{"formula": "Co9Ta2Ti", "sg": "P4/mmm, #123", "case": "at 10 gigapascals", "xc": "DFT-PBE", "DOS near E_F (about ±0.4 eV) [states/eV per atom]": 1.021}